[DFT-PBEsol] NaTaO₃ (perovskite), (001) film at +2% biaxial strain, space group Cm, pseudocubic axes a ≤ b (remark: not checked against measurements): site-averaged Ta polar displacement δ_a = 0.077 Å, average polar displacement of Ta along b = 0.043 Å, mean polar off-centring of tantalum along the c axis = 0.000 Å
[PBEsol ΔSCF on HSE06 geometries] Si₃N₄ on polar GaN surfaces, N atom (bonded to 3 Si at 1.72 to 1.79 Å; 4.8 Å from the defect's centre; 5.3 Å into the amorphous Si3N4 from the interface at the N face (000-1) of GaN) at an N vacancy (charge +1; 5.1 Å into the amorphous Si3N4 from the interface at the Ga face (0001) of GaN) in a stack (remark: atoms' shifts narrowly missed their lab check; one small model of the interface; includes a wider rearrangement of the stack; atoms move off their sites; a lower structure may be missing): N 1s chemical shift relative to the same atom in the absence of the defect = 0.10 eV, initial-state contribution to the N 1s core-level shift relative to the same atom without the defect = 0.13 eV, final-state term of ΔE_B(N 1s) relative to the same atom in the defect-free model = -0.03 eV